Crystal & System & Functional & Remark & Mean ICOHP of the intact back bonds to Ru before the modification (surface Ru bonded to 1 F of the added atoms) [eV] & Mean ICOHP of the intact back bonds to Ru after the modification (surface Ru bonded to 1 F of the added atoms) [eV] \\
\hline
clean Ru(10-10) surface after uptake of 2.2 F atoms/nm² & 0.92 nm² surface cell & r²SCAN+rVV10 & from a provisional projection; not fully relaxed; r2SCAN+rVV10's magnetism here may be an artefact & -1.64 & -1.53 \\